Calculated properties

anisotropic Eliashberg theory in PBEsol run on AlTiMo3N6 (P6322, #182) finished: superconducting temperature by anisotropic Eliashberg theory = 10.8 K